With DFT (r2SCAN), we obtain for an O atom (bonded to 3 In at 2.09 to 2.14 Å) in underdense amorphous InGaZnO4 of density 5.24 g/cm³ (sample 5, generated by quenching, no defect introduced) (remark: such values missed their lab check; a learned potential made the glass) a quadrupole coupling C_Q of ¹⁷O of 6.33 MHz and a field-gradient asymmetry η of 0.33.